DFT results

* CdPbTe2 [P3m1]: SevenNet-l3i5 (machine-learned potential) min. optical phonon freq. at Γ (imag. as negative) 14.15 cm-1